Calculated properties

At the r²SCAN level, the (110) surface of wurtzite-derived Mg2SbN3 (space group Cmc21) shows a surface energy of 1.76 J/m².